Simulation summary

[r2SCAN+rVV10] F-43m CdS(110) on I-42d CuAlTe2(110) (remark: this method missed its lab check): CBO (film relative to the substrate) = -1.63 eV
[dielectric-dependent PBE0] Nd0.5Zr0.5O1.5N0.17/GaN heterojunction (remark: a learned potential made the glass; 4f levels left out): calculated E_g of the dielectric = 4.853 eV